{"compound": "Bi₂Mg₆N", "space_group": "No. 225", "system": "neutral Mg-on-Bi antisite, 36-atom simulation cell, with respect to the elemental phases", "method": "PET-OMAD-S (machine-learned potential)", "formation energy [eV]": 1.14}
{"compound": "Sc4Ag2ZnAl", "space_group": "R-3m", "system": "neutral Ag vacancy, 32-atom cell, from the pure elements", "method": "GGA-PBEsol", "formation energy [eV]": 1.52}
{"compound": "CaLa3Te4", "space_group": "Cmmm", "system": "neutral Ca interstitial, 32-atom cell, from the pure elements", "method": "r2SCAN+SOC", "remark": "doubtful: it includes the strain energy of another functional's geometry", "formation energy [eV]": 2.93}
{"compound": "Hg₆CdTe₇", "space_group": "No. 160", "system": "neutral Te monovacancy (site 2 of 7), 42-atom simulation cell, with respect to the elemental phases", "method": "LDA", "remark": "doubtful: it includes the strain energy of another functional's geometry", "formation energy [eV]": 1.90}
{"compound": "Sc6InAl5", "space_group": "Immm", "system": "neutral Sc vacancy (next to 7 Al, 1 In and 6 Sc), 24-atom cell, from the pure elements", "method": "GGA-PBEsol", "formation energy [eV]": 1.20}
{"compound": "Rh₄MgSr", "space_group": "No. 216", "system": "neutral interstitial O atom, 24-atom simulation cell, with respect to the elemental phases", "method": "r2SCAN+D3(BJ)-ATM", "formation energy [eV]": -1.95}
{"compound": "Au₃K₃As₂", "space_group": "No. 166", "system": "neutral As monovacancy, 32-atom simulation cell, with respect to the elemental phases", "method": "rMS-RPBEl", "remark": "doubtful: it includes the strain energy of another functional's geometry", "formation energy [eV]": 2.31}
{"compound": "PuNTe", "space_group": "No. 129", "system": "neutral N monovacancy, 24-atom simulation cell, with respect to the elemental phases", "method": "rVV10", "formation energy [eV]": 1.21}
{"compound": "VNb₃", "space_group": "No. 225", "system": "neutral Nb monovacancy (next to 4 Nb and 4 V), V-rich environment, 32 atoms per supercell", "method": "LDA", "remark": "doubtful: it includes the strain energy of another functional's geometry", "formation energy [eV]": 3.32}
{"compound": "Co₇PdSi₂Ge₂", "space_group": "No. 6", "system": "neutral Co monovacancy (site 2 of 7), 24-atom simulation cell, with respect to the elemental phases", "method": "MACE-MPA-0 (machine-learned potential)", "formation energy [eV]": 0.86}
{"compound": "Au₄La₃Sr", "space_group": "No. 123", "system": "neutral Sr-on-La antisite (site 3 of 3), 32-atom simulation cell, with respect to the elemental phases", "method": "MS0", "remark": "doubtful: it includes the strain energy of another functional's geometry", "formation energy [eV]": 0.28}
{"compound": "IrFeB", "space_group": "No. 43", "system": "neutral interstitial C atom, 24-atom simulation cell, with respect to the elemental phases", "method": "r2SCAN+rVV10", "remark": "doubtful: it includes the strain energy of another functional's geometry", "formation energy [eV]": 2.02}
{"compound": "Ni₄MgAs₂", "space_group": "No. 136", "system": "neutral Ni-on-Mg antisite, 28-atom simulation cell, with respect to the elemental phases", "method": "MACE-MPA-0 (machine-learned potential)", "formation energy [eV]": 0.82}
{"compound": "Cd3Hg4ZnTe8", "space_group": "Pm", "system": "neutral Cd vacancy (site 2 of 3), 32-atom cell, from the pure elements", "method": "r²SCAN", "formation energy [eV]": 2.51}
{"compound": "HgZn2SSe2", "space_group": "Pm", "system": "neutral Hg-on-S antisite (next to 3 Hg and 1 Zn), 24-atom cell, from the pure elements", "method": "TM", "remark": "doubtful: it includes the strain energy of another functional's geometry", "formation energy [eV]": 1.99}
{"compound": "La₆GeBi₂Te₃", "space_group": "No. 12", "system": "neutral Ge-on-Bi antisite, 36-atom simulation cell, with respect to the elemental phases", "method": "SevenNet-0 (machine-learned potential)", "formation energy [eV]": 0.12}